First-principles data

formula & symmetry & case & theory & adsorption energy of CO in the random phase approximation [eV] \\
\hline
MgTi₅N₆ & C2/m & (021) facet, sites: 1 & RPA, on RPBE's structures & -1.04 \\
NiPdSi₂ & Pmc2₁ & (110) facet & RPA, on RPBE's structures & -0.54 \\
Tb₄Ir₇Ge₆ & Im3̄m & (110) facet & RPA, on RPBE's structures & -1.84 \\
La2Rh6B & Fm-3m & (111) surface & RPA, on RPBE's structures & -1.89 \\
Hf₃Cu₄Si₄ & Immm & (001) facet & RPA, on RPBE's structures & -2.34 \\
ScTi₃N₄ & Cmmm & (201) facet & RPA, on RPBE's structures & -0.36 \\
TiN & - & (100) facet & RPA, on RPBE's structures & -0.41 \\
Ag₂SnTe₂Se & Cmc2₁ & (100) facet, sites: 1 & the study of adsorption in the RPA (on RPBE's orbitals and r²SCAN+rVV10's structures) & 0.00 \\